First-principles data

formula  symmetry  theory  energy above hull [meV/atom]  cohesive energy [eV/atom]  density [g/cm³]  formation energy with spin-orbit coupling [eV/atom]
Ra2TeSe2  I4/mmm, no. 139  r2SCAN+rVV10  3  4.05  6.73  -1.796